DFT results

Au on S's site in free-standing monolayer 1T-SnS2
functional: r2SCAN+rVV10 + spin-orbit coupling
remark: depends on the cell's size; such values missed their lab check
acceptor level (0/−1) above Ev: 2.17 eV
acceptor level (0/−1) below Ec: -0.21 eV
defect level ε(0/-1) with respect to the vacuum level: -4.94 eV

rhombohedral YOF, W_i
functional: DD-RSH-CAM
remark: a lower state may be missing; spin-orbit coupling matters here, and is left out; less sure for a partly filled d or f shell; a charge may not be stable; the host's gap may be too wide; this method missed its lab check
transition level (+4/+3) above Ev: 3.69 eV
transition level (+4/+3) below Ec: 4.83 eV
triple donor level (+3/+2) above Ev: 3.92 eV
triple donor level (+3/+2) below Ec: 4.60 eV

zincblende GeSi in F-43m, no. 216, In_Si
functional: DD-RSH-CAM
remark: may be too deep; this method missed its lab check
acceptor level (0/−1) above Ev: 0.27 eV
acceptor level (0/−1) below Ec: 0.74 eV

2H-AlN, Hf_Al
functional: DD-RSH-CAM
remark: spin-orbit coupling matters here, and is left out; less sure for a partly filled d or f shell; a lower state may be missing; this method missed its lab check
donor level (+1/0) above Ev: 5.57 eV
donor level (+1/0) below Ec: 0.83 eV